BEEF-vdW on rev-vdW-DF2 geometries predicts that an ordered monolayer of the phosphonic acid C6H2F5O3P (R-PO(OH)2 → RPO3H* + H*, R = pentafluorophenyl, H* on a surface anion) on bare GaN(10-10) (2.43 molecules per nm², 2 per cell) (remark: not checked against measurements; protons moved, so the layer isn't quite the equation's product) has a reaction energy per molecule relative to the uncoated surface and gas-phase molecules (negative = favorable) of -5.13 eV.
rev-vdW-DF2 predicts that an ordered monolayer of the alcohol C12H26O (R-OH → RO* + H*, R = dodecyl, H* on a surface anion) on bare wurtzite ZnO(10-10) (2.98 molecules per nm², 1 per cell) (remark: not checked against measurements) has a reaction energy per molecule relative to the uncoated surface and gas-phase molecules (negative = favorable) of -2.29 eV and a reaction energy per unit area relative to the uncoated surface and gas-phase molecules (negative = favorable) of -6.8 eV/nm².
r2SCAN+rVV10 on rev-vdW-DF2 geometries gives an ordered monolayer of the carboxylic acid C12H24O2 (R-COOH → RCOO* + ½ H2, R = undecyl) on unmodified platinum (111) (3.75 × 10¹⁴ molecules/cm², 1 per cell) (remark: not checked against measurements) a reaction energy per molecule relative to the uncoated surface and gas-phase molecules (negative = favorable) of -1.22 eV and a bare-surface work function Φ_0 of 5.84 eV.
optB88-vdW on rev-vdW-DF2 geometries gives an ordered monolayer of the carboxylic acid C9H18O2 (R-COOH → RCOO* + H*, R = octyl, H* on a surface anion) on (001) face of bare monoclinic ZrO2 (2.48 × 10¹⁴ molecules/cm², 2 per cell) (remark: not checked against measurements; the surface may rebuild to a lower form; includes a rearrangement of the surface) a reaction energy per molecule relative to the uncoated surface and gas-phase molecules (negative = favorable) of -3.26 eV.
rev-vdW-DF2 predicts that an ordered monolayer of the thiol C10H5F17S (R-SH → RS* + ½ H2, R = 1H,1H,2H,2H-perfluorodecyl) on clean θ-TaN(0001) (Ta-terminated) (3.36 × 10¹⁴ molecules/cm², 1 per cell) (remark: not checked against measurements; the uncoated surface has a lower, rebuilt form) has a reaction energy per molecule relative to the uncoated surface and gas-phase molecules (negative = favorable) of -3.58 eV and a reaction energy per unit area relative to the uncoated surface and gas-phase molecules (negative = favorable) of -12.0 eV/nm².
BEEF-vdW on rev-vdW-DF2 geometries predicts that an ordered monolayer of the phosphonic acid C2H7O3P (R-PO(OH)2 → RPO3H* + ½ H2, R = ethyl) on unmodified silver (111) (4.63 × 10¹⁴ molecules/cm², 1 per cell) (remark: not checked against measurements) has a reaction energy per molecule relative to the uncoated surface and gas-phase molecules (negative = favorable) of -0.69 eV and a bare-surface work function Φ_0 of 4.65 eV.
r2SCAN+rVV10 on rev-vdW-DF2 geometries predicts that an ordered monolayer of the carboxylic acid C11H5F17O2 (R-COOH → RCOO* + H*, R = 1H,1H,2H,2H-perfluorodecyl, H* on a surface anion) on bare rutile GeO2(110) (2.24 molecules per nm², 2 per cell) (remark: not checked against measurements; sensitive to the slab's thickness) has a reaction energy per molecule relative to the uncoated surface and gas-phase molecules (negative = favorable) of -3.27 eV.
BEEF-vdW on rev-vdW-DF2 geometries gives an ordered monolayer of the carboxylic acid C13H23F3O2 (R-COOH → RCOO* + ½ H2, R = 12,12,12-trifluorododecyl) on bare Cu(100) (4.51 molecules per nm², 2 per cell) (remark: not checked against measurements) a reaction energy per molecule relative to the uncoated surface and gas-phase molecules (negative = favorable) of -1.52 eV and a bare-surface work function Φ_0 of 4.73 eV.
rev-vdW-DF2 predicts that an ordered monolayer of the sulfonic acid C8H18O3S (R-SO3H → RSO3* + H*, R = octyl, H* on a surface anion) on bare MgO(100) (3.25 molecules per nm², 2 per cell) (remark: not checked against measurements) has a reaction energy per molecule relative to the uncoated surface and gas-phase molecules (negative = favorable) of -2.62 eV and a reaction energy per unit area relative to the uncoated surface and gas-phase molecules (negative = favorable) of -8.5 eV/nm².
rev-vdW-DF2 predicts that an ordered monolayer of the alkyne C12H5F17 (R-C≡CH → RCC* + ½ H2, R = 1H,1H,2H,2H-perfluorodecyl) on unmodified gold (111) (2.29 × 10¹⁴ molecules/cm², 1 per cell) (remark: not checked against measurements; without the herringbone reconstruction) has a reaction energy per molecule relative to the uncoated surface and gas-phase molecules (negative = favorable) of -0.52 eV, a reaction energy per unit area relative to the uncoated surface and gas-phase molecules (negative = favorable) of -1.2 eV/nm² and a bare-surface work function Φ_0 of 5.48 eV.
optB88-vdW on rev-vdW-DF2 geometries gives an ordered monolayer of the thiol C11H24S (R-SH → RS* + H*, R = undecyl, H* on a surface anion) on clean AlN(10-10) (4.32 × 10¹⁴ molecules/cm², 2 per cell) (remark: not checked against measurements) a reaction energy per molecule relative to the uncoated surface and gas-phase molecules (negative = favorable) of -4.24 eV.
optB88-vdW on rev-vdW-DF2 geometries predicts that an ordered monolayer of the thiol C12H26S (R-SH → RS* + H*, R = dodecyl, H* on a surface anion) on bare tetragonal SrTiO3(001), TiO2-ended (3.3 × 10¹⁴ molecules/cm², 1 per cell) (remark: not checked against measurements) has a reaction energy per molecule relative to the uncoated surface and gas-phase molecules (negative = favorable) of -2.36 eV.
optB88-vdW on rev-vdW-DF2 geometries gives an ordered monolayer of the phosphonic acid C11H23O3P (R-PO(OH)2 → RPO3H* + ½ H2, R = undec-10-enyl) on bare Ni(111) (3.21 molecules per nm², 1 per cell) (remark: not checked against measurements) a reaction energy per molecule relative to the uncoated surface and gas-phase molecules (negative = favorable) of -2.74 eV.
r2SCAN+rVV10 on rev-vdW-DF2 geometries predicts that an ordered monolayer of the aminosilane C14H16F17NSi (O-H* + R-SiMe2(NMe2) → O-SiMe2R* + HNMe2, R = 1H,1H,2H,2H-perfluorodecyl) on hydroxylated rutile SnO2(110), with 4.7 terminal OH and 4.7 bridging OH per nm² (2.33 × 10¹⁴ molecules/cm², 1 per cell) (remark: not checked against measurements; sensitive to the slab's thickness) has a reaction energy per molecule relative to the uncoated surface and gas-phase molecules (negative = favorable) of -1.47 eV.
r2SCAN+rVV10 on rev-vdW-DF2 geometries gives an ordered monolayer of the amine C10H6F17N (R-NH2 → RNH2*, R = 1H,1H,2H,2H-perfluorodecyl) on unmodified rhenium (0001) (2.54 × 10¹⁴ molecules/cm², 1 per cell) (remark: not checked against measurements) a reaction energy per molecule relative to the uncoated surface and gas-phase molecules (negative = favorable) of -2.12 eV and a bare-surface work function Φ_0 of 5.18 eV.
BEEF-vdW on rev-vdW-DF2 geometries gives an ordered monolayer of the thiol C11H22S (R-SH → RS* + ½ H2, R = undec-10-enyl) on clean NiAl(110) (4.33 × 10¹⁴ molecules/cm², 1 per cell) (remark: not checked against measurements) a reaction energy per molecule relative to the uncoated surface and gas-phase molecules (negative = favorable) of -1.35 eV and a bare-surface work function Φ_0 of 4.93 eV.
r2SCAN+rVV10 on rev-vdW-DF2 geometries gives an ordered monolayer of the amine C18H39N (R-NH2 → RNH2*, R = octadecyl) on unmodified ruthenium (0001) (3.97 × 10¹⁴ molecules/cm², 1 per cell) (remark: not checked against measurements) a reaction energy per molecule relative to the uncoated surface and gas-phase molecules (negative = favorable) of -2.73 eV and a bare-surface work function Φ_0 of 5.16 eV.
optB88-vdW on rev-vdW-DF2 geometries predicts that an ordered monolayer of the aminosilane C12H29NSi (O-H* + R-SiMe2(NMe2) → O-SiMe2R* + HNMe2, R = octyl) on hydroxylated α-Al2O3(1-102) (terminal OH: 4.1 per nm², bridging OH: 4.1 per nm²) (2.74 × 10¹⁴ molecules/cm², 2 per cell) (remark: not checked against measurements) has a reaction energy per molecule relative to the uncoated surface and gas-phase molecules (negative = favorable) of -1.62 eV.
BEEF-vdW on rev-vdW-DF2 geometries gives an ordered monolayer of the carboxylic acid C13H10O2 (R-COOH → RCOO* + ½ H2, R = biphenyl-4-yl) on unmodified iridium (111) (4.49 × 10¹⁴ molecules/cm², 2 per cell) (remark: not checked against measurements; a thicker slab probably binds a little more strongly) a reaction energy per molecule relative to the uncoated surface and gas-phase molecules (negative = favorable) of -0.88 eV.
rev-vdW-DF2 predicts that an ordered monolayer of the phosphonic acid C6H2F5O3P (R-PO(OH)2 → RPO3H* + H*, R = pentafluorophenyl, H* on a surface anion) on (001) face of bare monoclinic HfO2 (3.79 × 10¹⁴ molecules/cm², 2 per cell) (remark: not checked against measurements; the surface may rebuild to a lower form; protons moved, so the layer isn't quite the equation's product; includes a rearrangement of the surface) has a reaction energy per molecule relative to the uncoated surface and gas-phase molecules (negative = favorable) of -3.60 eV and a reaction energy per unit area relative to the uncoated surface and gas-phase molecules (negative = favorable) of -13.7 eV/nm².
rev-vdW-DF2 gives an ordered monolayer of the thiol C12H26S (R-SH → RS* + ½ H2, R = dodecyl) on bare Co(0001) (3.81 molecules per nm², 1 per cell) (remark: not checked against measurements) a reaction energy per molecule relative to the uncoated surface and gas-phase molecules (negative = favorable) of -2.66 eV, a reaction energy per unit area relative to the uncoated surface and gas-phase molecules (negative = favorable) of -10.1 eV/nm² and a bare-surface work function Φ_0 of 5.22 eV.
rev-vdW-DF2 gives an ordered monolayer of the sulfonic acid C18H38O3S (R-SO3H → RSO3* + ½ H2, R = octadecyl) on bare TiN(100) (3.2 molecules per nm², 2 per cell) (remark: not checked against measurements) a reaction energy per molecule relative to the uncoated surface and gas-phase molecules (negative = favorable) of -4.06 eV, a reaction energy per unit area relative to the uncoated surface and gas-phase molecules (negative = favorable) of -13.0 eV/nm² and a bare-surface work function Φ_0 of 3.19 eV.
r2SCAN+rVV10 on rev-vdW-DF2 geometries gives an ordered monolayer of the alcohol C12H26O (R-OH → RO* + H*, R = dodecyl, H* on a surface anion) on clean RuO2(110) (5.1 × 10¹⁴ molecules/cm², 2 per cell) (remark: not checked against measurements; r2SCAN+rVV10's magnetism here may be an artefact; protons moved, so the layer isn't quite the equation's product; without spin, though the layer may be magnetic) a reaction energy per molecule relative to the uncoated surface and gas-phase molecules (negative = favorable) of -2.46 eV.